Calculated properties

With DD-RSH-CAM, we obtain for interstitial K in Dy2O3 in Ia-3 (remark: a lower state may be missing; the carriers may be the host's own; the host's gap may be too wide; this method missed its lab check; 4f levels left out) an ε(+1/0) − E_v of 5.65 eV and an E_c − ε(+1/0) of 1.07 eV.

With DD-PBE0 + transition-state theory with r²SCAN prefactors, we obtain for interstitial H in amorphous InGaZnO4 of low density (5.24 g/cm³) (168-atom sample no. 2) (remark: a learned potential made the glass; the activation energy is too high, to judge by measurements) a base-10 logarithm of the defect diffusivity in cm²/s at 100 °C in the +1 charge state of -15.1, a base-10 logarithm of the defect diffusivity in cm²/s at 200 °C in the +1 charge state of -12.4, a base-10 logarithm of the defect diffusivity in cm²/s at 300 °C in the +1 charge state of -10.7 and a base-10 logarithm of the defect diffusivity in cm²/s at 400 °C in the +1 charge state of -9.5.

With DFT (r2SCAN), we obtain for a Ga atom (bonded to 5 O; to 4 O without the defect; 3.73 Å from the defect) at an O vacancy with one H 2.9 Å away (charge -1; as H on metal; the missing O was bonded to 2 In and 2 Ga; the metals nearest to the vacant site are Zn at 0.9 Å, In at 2.2 Å, In at 2.4 Å, Ga at 2.6 Å and Zn at 3.4 Å) in amorphous In-Ga-Zn oxide (In:Ga:Zn = 2:3:1) (remark: not checked against measurements; a learned potential made the glass; metals trap two of the electrons, and in HSE06 such forms are almost never as stable as charge +1; without the cell's charged background, about 0.2 eV higher per unit of positive charge; with the core hole its sign may differ) an initial-state Ga 1s core-level binding energy shift relative to the Ga average in the defect-free film of 0.04 eV and an initial-state ΔBE(Ga 1s) vs. the same atom without the defect of 0.24 eV.

Calculations on a supported Ru_4 cluster on θ-TaN(0001) terminated by a complete NH layer at the next N positions (putative global minimum, unreacted with the surface) with r²SCAN+rVV10 (remark: this method missed its lab check; a lower flat form between the capping groups may have been missed; the intact adatom is only metastable; rests on an intact structure that is metastable against reacting with the surface; the program warned about an electronic state; the slab's magnetism may be an artefact; a cluster changed between flat and heaped in this method; an idealized termination) yield an island binding energy per atom with respect to well-separated adatoms (> 0 if bound) of 1.01 eV.

Calculations on NO(ads) on bare monoclinic-phase HfO₂(001) (non-dissociative adsorption, θ = 0.95 nm⁻²) with r²SCAN+rVV10 (remark: not checked against measurements; the surface is metastable, as it has a lower form; a bond of the surface opens) yield an adsorption energy (negative if bound) of -1.21 eV.

Calculations on the Sn_Ge-N_Ge complex in Ge (ground-state structure at each charge state q) with hybrid DFT (HSE06) yield a V_rel (q = +1, E_F = VBM) of -15.3 Å3, a relaxation volume (charge state +1, electron reservoir at the CBM) of -7.1 Å3, a strain derivative of the defect formation energy, dE_f/dε, for biaxial tension in the (001) plane, q = +1, E_F at the VBM of 90 meV/%, a dE_f/dε for uniaxial stress ∥ [110] (ε > 0 in tension, q = +1, E_F = E_VBM, min. over orientations) of 41 meV/% and a formation energy change per unit tensile strain under [110] uniaxial stress, highest value over orientations, q = +1, E_F at the valence band maximum of 47 meV/%.

With HSE06 ΔSCF on r²SCAN+rVV10 geometries, we obtain for a C atom (in C11H13Hf; bonded to H, 2 C and Hf; one of 10 alike) of reacted HfCp2Me2 (split into C11H13ClHf (with Cl from the slab, with no bond to the surface) and CH3 (on Si)) on Si(100)-(2×1), with one Cl on each dimer atom (coverage 0.85 per nm²) (remark: not checked against measurements; other products may be lower) a core-level C 1s binding-energy shift (relative to C bonded to H, 2 C and Hf in gaseous HfCp2Me2) of -0.39 eV.

With PBEsol on HSE06 geometries, we obtain for interstitial H (charge +1; 0.9 Å into the amorphous InGa3Zn2O8 from the interface; nearest its centre are H at 0.0 Å, O at 1.0 Å and O at 1.9 Å) in a stack of amorphous InGa₃Zn₂O₈ capped with amorphous Al₂O₃ (remark: atoms' shifts narrowly missed their lab check; one small model of the interface) an initial-state contribution to the defect-induced O 1s binding-energy shift ΔE_B of an individual atom 3.2 Å from the defect center (algebraically higher of 2 distinct shifts at that distance) of 0.23 eV, an initial-state O 1s binding energy shift due to the defect, for a single atom 3.4 Å from the defect centre of 0.23 eV and an initial-state O 1s binding energy shift due to the defect, for a single atom 3.5 Å from the defect centre of 0.21 eV.

Calculations on a single Ta adatom on monolayer h-BN under 1.5% of biaxial tension with DFT-PBEsol (remark: the same calculation in r2SCAN+rVV10 missed its lab check on metal adatoms; functionals disagree on its spin) yield an adsorption energy referenced to the isolated gas-phase atom (negative if bound) of -1.260 eV.

With r²SCAN+rVV10 with HSE06 band edges, we obtain for Feᵢ in ZnTe (remark: a lower state may be missing; spin-orbit coupling matters here, and is left out; less sure for a partly filled d or f shell; the guest may have taken a host atom's site) an ε(+1/0) − E_v of 1.56 eV, an E_c − ε(+1/0) of 0.76 eV, an ε(0/-1) − E_v of 1.96 eV and an E_c − ε(0/-1) of 0.36 eV.

With RPBE//r²SCAN+rVV10, we obtain for the reaction Ge-O-H* + SiMe3(NMe2) → Ge-O-SiMe3* + HNMe2 (next cycle's ligand exchange; following O-H* + GeCl4 → O-GeCl3* + HCl and then O-GeCl3* + H2O → O-GeCl2(OH)* + HCl and then O-GeCl2(OH)* + H2O → O-GeCl(OH)2* + HCl and then O-GeCl(OH)2* + H2O → O-Ge(OH)3* + HCl; the grafted Ge is bonded to one O of the surface) on α-cristobalite SiO2(101) with 4.9 single silanols per nm² (1.63 nm² cell) (remark: not checked against measurements) an initial-state adsorption energy ΔE_ads (negative if energetically favourable) of 0.00 eV, a reaction energy after byproduct desorption, relative to the separated reactants of -0.50 eV, a reaction energy ΔE_r before product desorption, referenced to the separated reactants of -0.35 eV and a desorption energy of the gas-phase product of -0.15 eV.

Calculations on the reaction Si-O + H2S → Si-SH + H-O of one molecule with one Si-O bond in borophosphosilicate glass with three B and two P to 14 Si (modelled as Si28B6P4O75) (lowest found in a search over such bonds) with PBE0-D3(BJ) on r²SCAN+rVV10 geometries (remark: the same calculation in r2SCAN+rVV10 missed its lab check on reaction energies; the glass is a bond-switching model) yield an energy change on reaction, starting from the free gas and the gas-free glass (negative when favoured) of 0.02 eV.

Calculations on an O atom (neighbours Ga at 1.89 Å (which has 4 O), Zn at 2.00 Å (4 O), In at 2.15 Å (5 O), Zn at 2.16 Å (3 O); 2.4 Å from the defect) at an O vacancy (charge 0; the missing O was bonded to 1 Ga and 3 Zn; nearest metals Zn at 1.5 Å, Ga at 2.2 Å, Zn at 2.4 Å, Zn at 2.6 Å and Ga at 3.1 Å) in amorphous In-Ga-Zn oxide (In:Ga:Zn = 1:3:6) with DFT (r2SCAN) (remark: not checked against measurements; a learned potential made the glass; it may ionize in a larger cell; with the core hole its sign may differ) yield an initial-state O 1s core-level binding energy shift relative to the O average in the defect-free film of 0.52 eV and an initial-state ΔBE(O 1s) vs. the same atom without the defect of 0.36 eV.

With rev-vdW-DF2, we obtain for the reaction RuH(PF3)* → Ru(PF3)* + H* on Al/Ru-terminated RuAl(110) (remark: the barrier may be far too high, as the path may not begin at the reactant's lowest pose) a TS Ru···H distance (bond cleavage) of 2.66 Å, a TS imaginary mode frequency with a frozen slab (absolute value) of 454 cm⁻¹, a transition-state net Bader charge of the adsorbate of -0.99 e and a zero-point vibrational energy correction to the forward reaction barrier of -0.05 eV.

Calculations on the aqueous conversion of [Pb(C6H4O2)(OH)]⁻ (trigonal pyramidal, singlet, ligand bound by 2 phenolic O) to [Pb(C6H4O2)(OH)(H2O)]⁻ (seesaw, singlet, ligand bound by 2 phenolic O) (balanced by liquid water; ligand, in any protonation state: catecholate) with ωB97M-V/SMD//B3LYP-D4 with 12 explicit outer waters and a learned potential's vibrations (remark: not checked against measurements; unsure by about 10 kJ/mol) yield a standard free energy change ΔG° at 25 °C of 28.0 kJ/mol.

Calculations on interstitial nitrogen diffusion in W₂C in P3̄1m (host C pushed off its site and replaced by N in the relaxed initial state) with r²SCAN+rVV10 on rescaled r²SCAN geometries (remark: not checked against measurements; the lowest interstitial has a host atom off its site, which may take a high barrier to reach; in the undisturbed crystal it would dissolve less, bind to vacancies more strongly and perhaps move faster; reaching this path from the most stable site may cost more) yield a classical (001) in-plane migration barrier (no ZPE) of 1.03 eV and a migration energy E_m within the (001) plane including r2SCAN ZPE of 1.01 eV.